Formula & Symmetry & Functional & Result \\
\hline
K3LiU2Te6 & C2/m & r2SCAN+rVV10 & U-6d N(E_F) per eV per U atom 0.061; U-5f N(E_F) per eV per U atom 0.98; Te-5s N(E_F) per eV per Te atom 0.004; Te-5p N(E_F) per eV per Te atom 0.070 \\
Ba5P2 & C2/c, monoclinic & r2SCAN+rVV10 & Ba-5d N(E_F) per eV per Ba atom 0.58; P-3p N(E_F) per eV per P atom 0.078 \\
VNiPd2 & I4/mmm, tetragonal & r2SCAN & V-3d N(E_F) per eV per V atom 1.28; Ni-3d N(E_F) per eV per Ni atom 0.94; Pd-4d N(E_F) per eV per Pd atom 0.32 \\
La4PTe3 & I4/mmm, tetragonal & r2SCAN+rVV10 & La-5d N(E_F) per eV per La atom 0.73; La-4f N(E_F) per eV per La atom 0.14; P-3p N(E_F) per eV per P atom 0.070; Te-5s N(E_F) per eV per Te atom 0.003; Te-5p N(E_F) per eV per Te atom 0.055 \\
SrCaAu2Sb2 & P-3m1, trigonal & r2SCAN+rVV10 & Sr-4d N(E_F) per eV per Sr atom 0.019; Ca-3d N(E_F) per eV per Ca atom 0.040; Au-5d N(E_F) per eV per Au atom 0.011; Sb-5s N(E_F) per eV per Sb atom 0.009; Sb-5p N(E_F) per eV per Sb atom 0.037 \\
Sr5LaTe6 & C2/m & r2SCAN+rVV10 & Sr-4d N(E_F) per eV per Sr atom 0.33; La-5d N(E_F) per eV per La atom 0.97; La-4f N(E_F) per eV per La atom 0.13; Te-5s N(E_F) per eV per Te atom 0.001; Te-5p N(E_F) per eV per Te atom 0.029 \\
ThHf2N4 & Cmcm, orthorhombic & r2SCAN & Th-6d N(E_F) per eV per Th atom 0.009; Th-5f N(E_F) per eV per Th atom 0.005; Hf-5d N(E_F) per eV per Hf atom 0.009; N-2p N(E_F) per eV per N atom 0.019 \\
Sc2InGa2 & P4/mbm, tetragonal & r2SCAN & Sc-3d N(E_F) per eV per Sc atom 0.84; In-5s N(E_F) per eV per In atom 0.051; In-5p N(E_F) per eV per In atom 0.18; Ga-4s N(E_F) per eV per Ga atom 0.034; Ga-4p N(E_F) per eV per Ga atom 0.32 \\
CaLa15Y4 & P4/mmm & r2SCAN & Ca-3d N(E_F) per eV per Ca atom 0.33; La-5d N(E_F) per eV per La atom 0.63; La-4f N(E_F) per eV per La atom 0.071; Y-4d N(E_F) per eV per Y atom 0.59 \\
EuZrS3 & Pnma, orthorhombic & r2SCAN & Eu-5d N(E_F) per eV per Eu atom 0.021; Eu-4f N(E_F) per eV per Eu atom 2.09; Zr-4d N(E_F) per eV per Zr atom 0.057; S-3p N(E_F) per eV per S atom 0.017 \\
La2AuZnGe2 & Pmm2, orthorhombic & r2SCAN & La-5d N(E_F) per eV per La atom 1.03; La-4f N(E_F) per eV per La atom 0.069; Au-5d N(E_F) per eV per Au atom 0.083; Zn-3d N(E_F) per eV per Zn atom 0.013; Ge-4s N(E_F) per eV per Ge atom 0.010; Ge-4p N(E_F) per eV per Ge atom 0.17 \\
FeCuZn3 & P21/m, monoclinic & r2SCAN & Fe-3d N(E_F) per eV per Fe atom 0.76; Cu-3d N(E_F) per eV per Cu atom 0.074; Zn-3d N(E_F) per eV per Zn atom 0.008 \\
Sr2AgSn6 & Amm2, orthorhombic & r2SCAN & Sr-4d N(E_F) per eV per Sr atom 0.36; Ag-4d N(E_F) per eV per Ag atom 0.050; Sn-5s N(E_F) per eV per Sn atom 0.039; Sn-5p N(E_F) per eV per Sn atom 0.36 \\
Ni3Rh2Pt3 & Immm, orthorhombic & r2SCAN & Ni-3d N(E_F) per eV per Ni atom 1.06; Rh-4d N(E_F) per eV per Rh atom 0.84; Pt-5d N(E_F) per eV per Pt atom 0.48 \\
TiTaGe2Sb2 & P4mm, tetragonal & r2SCAN & Ti-3d N(E_F) per eV per Ti atom 0.76; Ta-5d N(E_F) per eV per Ta atom 0.53; Ge-4s N(E_F) per eV per Ge atom 0.013; Ge-4p N(E_F) per eV per Ge atom 0.094; Sb-5s N(E_F) per eV per Sb atom 0.011; Sb-5p N(E_F) per eV per Sb atom 0.14 \\
Y4MgRh & F-43m, cubic & r2SCAN & Y-4d N(E_F) per eV per Y atom 0.98; Rh-4d N(E_F) per eV per Rh atom 0.18 \\
Zr2Te3 & R-3 & r2SCAN+rVV10 & Zr-4d N(E_F) per eV per Zr atom 0.90; Te-5s N(E_F) per eV per Te atom 0.005; Te-5p N(E_F) per eV per Te atom 0.081 \\
Nd11Ni4In9 & Cmmm & r2SCAN & Nd-5d N(E_F) per eV per Nd atom 0.74; Ni-3d N(E_F) per eV per Ni atom 0.30; In-5s N(E_F) per eV per In atom 0.034; In-5p N(E_F) per eV per In atom 0.34 \\
Ti5In2Si2 & Cmce, orthorhombic & r2SCAN & Ti-3d N(E_F) per eV per Ti atom 1.15; In-5s N(E_F) per eV per In atom 0.038; In-5p N(E_F) per eV per In atom 0.24; Si-3p N(E_F) per eV per Si atom 0.054 \\
Sc4Rh2PdZn & R-3m, rhombohedral & r2SCAN & Sc-3d N(E_F) per eV per Sc atom 0.50; Rh-4d N(E_F) per eV per Rh atom 0.40; Pd-4d N(E_F) per eV per Pd atom 0.21; Zn-3d N(E_F) per eV per Zn atom 0.010 \\
MnNi5 & P4/mmm, tetragonal & r2SCAN & Mn-3d N(E_F) per eV per Mn atom 0.30; Ni-3d N(E_F) per eV per Ni atom 1.02 \\
Ti2PtCu3 & Fddd, orthorhombic & r2SCAN & Ti-3d N(E_F) per eV per Ti atom 0.90; Pt-5d N(E_F) per eV per Pt atom 0.14; Cu-3d N(E_F) per eV per Cu atom 0.088 \\
Cu2Au3Zn2 & C2/m, monoclinic & r2SCAN & Cu-3d N(E_F) per eV per Cu atom 0.086; Au-5d N(E_F) per eV per Au atom 0.067; Zn-3d N(E_F) per eV per Zn atom 0.006 \\
La4GeAs2S & P2/m, monoclinic & r2SCAN+rVV10 & La-5d N(E_F) per eV per La atom 0.12; La-4f N(E_F) per eV per La atom 0.024; Ge-4s N(E_F) per eV per Ge atom 0.001; Ge-4p N(E_F) per eV per Ge atom 0.28; As-4s N(E_F) per eV per As atom 0.001; As-4p N(E_F) per eV per As atom 0.065 \\